formula & system & functional & remark & result \\
\hline
SiBrCl adsorbed on Si-terminated C54-TiSi2(111) & - & RPBE//rev-vdW-DF2 & the same calculation in rev-vdW-DF2 missed its lab check; some starts fell apart, so it may be short-lived & formation energy w.r.t. HCl(g) + SiH$_4$(g) + HBr(g) + H$_2$(g) -1.38 eV \\
surface-bound SiI$_2$OH on (10$\bar{1}$1)-oriented hexagonal MoSi$_2$ with silicon termination & - & r²SCAN+rVV10//rev-vdW-DF2 & the same calculation in rev-vdW-DF2 missed its lab check & formation energy w.r.t. H$_2$O(g) + SiH$_4$(g) + HI(g) + H$_2$(g) -3.77 eV \\
missing O atom near the interface of amorphous HfO$_2$ with amorphous InGaZn$_4$O$_7$ & interface 2, depth 0.8 Å into a-HfO$_2$, first shell of 3 Hf, Fermi energy at the a-InGaZn$_4$O$_7$ VBM, molecular O$_2$ as reference & HSE06 & one site in one model; the defect moves or rebonds away from this site; not converged with the cell's size; a lower structure may be missing; not checked against measurements & ΔH$_f$ (q = +2) -2.41 eV \\
H atom adsorbed on Ru(10$\bar{1}$5) at an O precoverage of 13.3 nm⁻² & surface cell area 1.35 nm² & RPBE//rev-vdW-DF2 & the same calculation in rev-vdW-DF2 missed its lab check on clean surfaces; the layer rearranges into a higher form than its reference, and a lower one may exist; the search may have missed a lower arrangement of the layer & formation energy E$_f$ with respect to gaseous H$_2$ 0.54 eV; shift in adsorption energy vs. the clean surface (positive if weaker) 1.06 eV \\
surface-bound MoN(PF$_3$)$_2$ on (001)-oriented, Mo/N-terminated beta-phase Mo$_2$N & - & RPBE//rev-vdW-DF2 & the same calculation in rev-vdW-DF2 missed its lab check & formation energy relative to Mo(s), HF(g), PH$_3$(g), NH$_3$(g) and H$_2$(g) -1.79 eV \\
F_O defect in a-In-Ga-Zn-O with a cation ratio of In:Ga:Zn = 3:1:1 & n-type limit (E$_F$ at the CBM), ½F$_2$ and ½O$_2$ reservoirs, O site with pre-defect bonds to In of 2.10, 2.18, 2.23 and 2.40 Å & HISS & a learned potential made the glass; not checked against measurements; one site in one model & charged-state formation energy (q = +1) -0.48 eV; charged-state formation energy (q = -1) 1.62 eV \\
SiH$_3$SiH adsorbate on Ni-terminated δ-Ni$_2$Si(100) (lattice axes b < a < c) & - & optB88-vdW//rev-vdW-DF2 & the same calculation in rev-vdW-DF2 missed its lab check & E$_{form}$ using SiH$_4$ gas and H$_2$ gas as references -1.85 eV \\
oxygen interstitial in a-InGaZnO$_4$ & at a site where it rests at charge 0 as a peroxide ion, with O bonded to Ga at 1.99 Å, Zn at 2.06 Å, In at 2.30 Å, and O bonded to Zn at 1.99 Å, Zn at 2.20 Å, Fermi level at the conduction band minimum, against ½O2 & HISS & a learned potential made the glass; not checked against measurements, and a related check on crystals missed; one site in one model & charged-state formation energy (q = 0) 0.96 eV; charged-state formation energy (q = -2) -2.53 eV \\
SiN(CH3)2 adsorbed on Si-terminated ZrSi2(021) (axes c < a < b) & - & rev-vdW-DF2 & this method missed its lab check & formation energy w.r.t. CH$_4$(g) + NH$_3$(g) + SiH$_4$(g) + H$_2$(g) 0.41 eV \\
CH3C(CH)OH adsorbed on Al/Co-terminated CoAl(110) & - & r²SCAN+rVV10//rev-vdW-DF2 & the same calculation in rev-vdW-DF2 missed its lab check; the slab's lower magnetic state isn't used & formation energy relative to CH$_4$(g), H$_2$O(g) and H$_2$(g) 2.35 eV \\
self-trapped holes (a peroxide at charge +2) in amorphous In-Ga-Zn oxide (In:Ga:Zn = 5:1:6) & on atoms within a few Å of an O site at the top of the valence band, originally bonded to Zn at 1.87 Å, Zn at 1.87 Å, Zn at 1.93 Å, Fermi level at the conduction band minimum, against the perfect film & DD-PBE0 & a learned potential made the glass; not checked against measurements, and a related check on crystals missed; one site in one model & charged-state formation energy (q = +2) 3.51 eV \\
CH$_2$CHCHC adsorbate on the Al/Ir-terminated IrAl(110) facet & - & rev-vdW-DF2 & this method missed its lab check & E$_{form}$ using CH$_4$ gas and H$_2$ gas as references 4.20 eV \\
SiHOCH$_3$* on Si-terminated TaSi$_2$(10$\bar{1}$2) & - & RPBE//rev-vdW-DF2 & the same calculation in rev-vdW-DF2 missed its lab check; the surface itself rearranges & formation energy w.r.t. CH$_4$(g) + H$_2$O(g) + SiH$_4$(g) + H$_2$(g) 0.39 eV \\
CHOH adsorbate on the Ni/Si-terminated NiSi(111) facet & - & rev-vdW-DF2 & this method missed its lab check & formation energy relative to CH$_4$(g), H$_2$O(g) and H$_2$(g) 1.21 eV \\
CCCHCC adsorbate on the Al/Ni-terminated NiAl(110) facet & - & optB88-vdW//rev-vdW-DF2 & the same calculation in rev-vdW-DF2 missed its lab check & E$_{form}$ using CH$_4$ gas and H$_2$ gas as references 8.46 eV \\
O interstitial in 3:1:2 (In:Ga:Zn) amorphous In-Ga-Zn oxide & at a site where it rests at charge 0 as a peroxide ion, with O bonded to Ga at 1.95 Å, Zn at 2.38 Å, and O bonded to Zn at 1.98 Å, In at 2.40 Å, In at 2.50 Å, Fermi level at the conduction band minimum, against ½O2 & HSE06 (relaxed in HSE06) & a learned potential made the glass; not checked against measurements, and a related check on crystals missed; one site in one model & charged-state formation energy (q = 0) 0.53 eV \\
cyclic CCCHCHCHCH adsorbed on the Rh(111) surface & - & optB88-vdW//rev-vdW-DF2 & the same calculation in rev-vdW-DF2 missed its lab check & E$_{form}$ using CH$_4$ gas and H$_2$ gas as references 5.99 eV \\
Pt(cyclo[CCHCHCHCH]) adsorbed on Si-terminated PtSi(011) (axes b < a < c) & - & optB88-vdW//rev-vdW-DF2 & the same calculation in rev-vdW-DF2 missed its lab check & formation energy with Pt(s), CH$_4$(g) and H$_2$(g) as reference states 5.29 eV \\
N_O in amorphous In-Ga oxide (In:Ga = 3:1) & O position with first-shell Ga at 1.93, 1.93 Å and In at 2.13 Å in the undefected host, E$_F$ at the CB minimum, (1/2)N$_2$ and (1/2)O$_2$ as energy references & DD-PBE0 & a learned potential made the glass; not checked against measurements, and a related check on crystals missed; one site in one model & charged-state formation energy (q = +1) 4.93 eV; charged-state formation energy (q = -1) 3.57 eV \\
CCH$_2$CH$_2$CCCHCHC adsorbed on the Ir(111) surface precovered with 5.8 × 10^14 O atoms/cm² & surface cell area 1.03 nm² & RPBE//rev-vdW-DF2 & the same calculation in rev-vdW-DF2 missed its lab check on clean surfaces; the layer rearranges into a higher form than its reference, and a lower one may exist & E$_{form}$ using CH$_4$ gas and H$_2$ gas as references 11.25 eV; shift in adsorption energy vs. the clean surface (positive if weaker) 1.79 eV \\
CH3CH2CH2 adsorbed on Sc/Si-terminated ScSi(010) (axes c < a < b) & - & rev-vdW-DF2 & this method missed its lab check; the program warned about an electronic state & E$_{form}$ using CH$_4$ gas and H$_2$ gas as references 1.19 eV \\
Ti(HN(CH3)2)Cp(NH) adsorbed on N/Ti-terminated TiN(100) & - & optB88-vdW//rev-vdW-DF2 & the same calculation in rev-vdW-DF2 missed its lab check & formation energy referenced to solid Ti and gas-phase CH$_4$, NH$_3$ and H$_2$ 4.21 eV \\
CH$_3$C(CH)NCHC* on Si-terminated CoSi$_2$(111) & - & rev-vdW-DF2 & this method missed its lab check & formation energy relative to CH$_4$(g), NH$_3$(g) and H$_2$(g) 5.78 eV \\
CHCHCHCH on Mo(110) & - & r²SCAN+rVV10//rev-vdW-DF2 & the same calculation in rev-vdW-DF2 missed its lab check & E$_{form}$ using CH$_4$ gas and H$_2$ gas as references 2.56 eV \\
self-trapped holes (a peroxide at charge +2) in amorphous Ga2O3 & on atoms within a few Å of an O site at the top of the valence band, originally bonded to Ga at 1.76 Å, Ga at 1.83 Å, Fermi level at the conduction band minimum, against the perfect film & HISS & a learned potential made the glass; not checked against measurements, and a related check on crystals missed; a single hole may be bound too weakly; one site in one model & charged-state formation energy (q = +1) 3.20 eV \\
F_O defect in a-In-Ga-Zn-O with a cation ratio of In:Ga:Zn = 1:3:6 & n-type limit (E$_F$ at the CBM), ½F$_2$ and ½O$_2$ reservoirs, O site with pre-defect bonds Ga–O 1.87 and 1.92 Å, Zn–O 2.02 Å, In–O 2.42 Å & HSE06 (relaxed in HSE06) & a learned potential made the glass; not checked against measurements; one site in one model; may include the glass's own relaxation; the ion has left its site, so it's more like an interstitial near a neutral vacancy & charged-state formation energy (q = -1) 0.63 eV \\
AlHBr on Al-terminated gamma-TiAl(110) & - & rev-vdW-DF2 & this method missed its lab check; some starts fell apart, so it may be short-lived & energy of formation from Al(s) and HBr(g) -2.05 eV \\
atomic Si adsorbed on Si-terminated MnP-type RhSi(011) (axes b < a < c) & - & r²SCAN+rVV10//rev-vdW-DF2 & the same calculation in rev-vdW-DF2 missed its lab check & E$_{form}$ using SiH$_4$ gas and H$_2$ gas as references -0.46 eV \\
F at an interstitial site in amorphous Ga-Zn oxide (Ga:Zn = 1:1 at. ratio) & fluoride bridging three Zn atoms when the charge is -1, Zn–F bonds 1.95 Å, 1.97 Å and 2.43 Å long, E$_F$ at the conduction band bottom, F chemical potential taken from ½F$_2$ & HSE06 (relaxed in HSE06) & a learned potential made the glass; not checked against measurements; one site in one model & charged-state formation energy (q = -1) -3.75 eV \\
CNH* on Al-terminated Al$_3$Ta(110) & - & r²SCAN+rVV10//rev-vdW-DF2 & the same calculation in rev-vdW-DF2 missed its lab check & formation energy relative to CH$_4$(g), NH$_3$(g) and H$_2$(g) 2.70 eV \\
F on O's site in amorphous In2O3 & at an O site originally bonded to In at 2.06 Å, In at 2.13 Å, In at 2.21 Å, In at 2.44 Å, Fermi level at the conduction band minimum, against ½F2 and ½O2 & HSE06 (relaxed in HSE06) & a learned potential made the glass; not checked against measurements; one site in one model; the ion has left its site, so it's more like an interstitial near a neutral vacancy; includes a lasting rearrangement of the glass & charged-state formation energy (q = -1) 1.40 eV \\
cyclo[CCHCHCHCH] adsorbed on Cu(111) & - & rev-vdW-DF2 & this method missed its lab check & E$_{form}$ using CH$_4$ gas and H$_2$ gas as references 6.57 eV \\